Computed values

B3LYP-D4/C-PCM gives the intermediate in the aqueous cleavage of the Ge-Ge bond of Ge(GeH3)2(OH)-GeH3 (a cluster model of germanium) by water (helped by H3PO4) (3 further explicit waters, etchant at 1 mol/L, direct path with no adduct; at this point: with the bond broken and a new group on the center) a r(Ge–Ge_leaving) of 4.245 angstrom.